Task: estimate the DFT-PBE result for monoclinic Ga3In3As2P4 in No. 8 (remark: doubtful: it includes the strain energy of another functional's geometry).
Answer: mixing enthalpy with respect to R3m InGaAs2 and R3m InGaP2 4.497 meV atom⁻¹

Q: What does PBE+D3(BJ) give for monoclinic Ga3In3As5P in No. 8 (remark: doubtful: it includes the strain energy of another functional's geometry)?
A: The mixing enthalpy with respect to R3m InGaAs2 and R3m InGaP2 is 9.564 meV atom⁻¹.